First-principles data

Task: estimate the RPA, on RPBE's structures result for the (10-11) face of palladium selenide (Pd3Se2) (R32, no. 155) (sites: 1).
Answer: ΔE_C* (RPA) 3.12 eV

Task: estimate the DFT (r2SCAN) result for RuCuGa2 (Cmme).
Answer: magnetization M 0.00 μ_B/atom

Q: What does DFT (r2SCAN) give for the (2 1 0) intermetallic ErIrGa surface (Pnma, no. 62)?
A: The γ_surf is 1.33 J/m^2.

Q: What does DFT (r2SCAN) give for platinum titanium silicide (Pt2TiSi) (P63/mmc, no. 194)?
A: The G-modulus is 68 GPa and the elastic modulus is 184 GPa.

Task: estimate the DFT (r2SCAN) result for Sc2MgHf (P4/mmm).
Answer: density 5.19 g/cc, formation energy with respect to competing phases 5 meV atom⁻¹, cohesive energy 4.05 eV/atom and N(E_F) 0.88 per eV per atom

Task: estimate the r2SCAN+rVV10 result for copper telluride (Cu15Te8) (P3m1, no. 156).
Answer: bulk modulus B 62 GPa

Task: estimate the DFT (r2SCAN) result for cesium niobium sulfide (CsNb6S8) (P-3, no. 147).
Answer: computed E_gap 0.00 eV

Experiment gives Y3Sc2Ga3O12 (Ia-3d) a density of 5.2 g/cm³ (garnet, single crystal, undoped).
Q: What does DFT (r2SCAN) give for YSGG (Ia-3d, no. 230)?
A: The density is 5.18 g/cc, the formation energy with respect to competing phases is -23 meV atom⁻¹ and the cohesive energy is 6.41 eV/atom.

Q: What does DFT (r2SCAN) give for zirconium thallium sulfide (Zr3TlS) (Cmcm, no. 63)?
A: The ΔE_f is -0.86 eV/atom.

Task: estimate the HSE06 (on a learned potential's structures, which DFT didn't relax again where its forces were small, with any size correction from that potential's own relaxations, and in HSE06's lattice) result for titania-II (ion: H, by: interstitial, directions: 1).
Answer: E_m (H_i, lowest-barrier path, HSE06) 1.005 eV

Task: estimate the DFT (r2SCAN) result for the (11-20) hexagonal zirconium monoxide surface (P-62m, no. 189).
Answer: r2SCAN molecular adsorption energy of NH3 -1.18 eV

Q: What does hybrid DFT (HSE06) give for scandium gallium oxide (ScGaO3) (Pnma, no. 62)?
A: The computed E_gap is 6.22 eV.

Task: estimate the DFT (r2SCAN) result for RbMn4Se8 (R-3m) (remark: the magnetic order is undecided).
Answer: magnetization M 1.00 μ_B/atom

Task: estimate the DFT (r2SCAN) result for titanium oxide (Ti5O2) (C2/c, no. 15).
Answer: ΔE_f -1.71 eV/atom

Q: What does DD-RSH-CAM give for beta-lithium beryllium silicate?
A: The computed minimum direct energy gap less the fundamental gap with the dielectric-dependent range-separated hybrid DD-RSH-CAM is 0.30 eV.

Task: estimate the r2SCAN+rVV10 result for the (2 1 0) face of ammonium hexachloroplatinate(IV) (Fm-3m, no. 225).
Answer: γ_surf 0.27 J/m^2